First-principles data

With r²SCAN+rVV10 shifted to the HSE06 gap, we obtain for Na$_2$UGeTe$_4$ (space group P2/m) a refractive index along c* at a wavelength of 589 nm of 2.96, a RI at 589 nm (along a) of 3.59 and a n (E ∥ b, λ = 589 nm) of 3.90. With r²SCAN+rVV10, we obtain for TeSe (space group I4/mmm) a modulus of rigidity of 19.0 GPa, a Young's modulus of elasticity of 51.8 GPa, a negative ratio of transverse to axial strain of 0.36, a density ρ of 6.30 g/cm³, a modulus of hydrostatic compression of 59.4 GPa and a universal anisotropy index A^U of 6.4. Calculations on Ti$_2$MoNi (space group Fm$\bar{3}$m) with r²SCAN yield an avg. Bader vol. (Ti) of 10.1 Å^3, an avg. Bader vol. (Mo) of 20.6 Å^3 and an avg. Bader vol. (Ni) of 16.6 Å^3. Calculations on FrRa2Co2F9 (space group R3m) with r²SCAN+U yield a VB1–VB2 splitting in the spin channel of the VBM of 0.00 eV and an energy separation between the spin-up and spin-down valence-band maxima of 0.02 eV. With r²SCAN, we obtain for LaAuZn$_3$ (space group I4mm) a V$_{zz}$ at the La nucleus of 8.20 ×10²¹ V/m², an asymmetry parameter η of the La EFG tensor of 0.00, a La NQCC (absolute value) of 40.8 MHz and a highest-frequency La NQR line of 8.75 MHz. Calculations on Ba$_5$Sn$_2$Te$_2$ (space group Cmce) with r²SCAN+rVV10 yield a hole mass parallel to the c-axis of 0.35 m_0 and a hole effective mass along [010] of 0.36 m_0. With r²SCAN, we obtain for Cu2Au3Ga2 (space group C2/m) a bare intraband plasma frequency ħω_p of 6.83 eV, a lowest bare plasma energy over all polarisations of 6.52 eV, a lowest plasmon energy of 11.80 eV, a plasmonic figure of merit −ε′/ε″ at 633 nm of 1.2, a solar absorptance α$_s$ (opaque) of 25 % and a daylight transmission at 10 nm thickness of 26 %. With r²SCAN, we obtain for NpRh3H (space group Pm-3m) an absorption cross section per unit volume of a small sphere in water from 400 to 700 nm of 11 μm²/μm³ and an absorption cross section per unit volume of a small sphere in water from 700 to 1350 nm of 5.9 μm²/μm³. With HSE, we obtain for CsCeF$_5$ (space group P2$_1$/c) a calculated band-gap energy of 4.52 eV. With r²SCAN, we obtain for Zr$_8$FeGa$_2$ (space group C2/m) a Fe atomic magnetic moment μ(Fe) of 0.45 μB. With r²SCAN, we obtain for Cu$_3$Ag$_4$ (space group I4/mmm) a reflectance (λ = 450 nm) of 65 %, a reflectance (λ = 550 nm) of 76 %, a reflectance (λ = 633 nm) of 88 % and a reflectance (λ = 650 nm) of 90 %. Calculations on MgNi$_4$Al$_3$ (space group P4/mmm) with r²SCAN yield a bare intraband plasma frequency ħω_p of 6.00 eV, a lowest bare plasma energy over all polarisations of 4.74 eV, a lowest plasmon energy of 17.31 eV, a plasmonic figure of merit −ε′/ε″ at 633 nm of 0.15, a solar absorptance α$_s$ (opaque) of 37 % and a daylight transmission at 10 nm thickness of 40 %.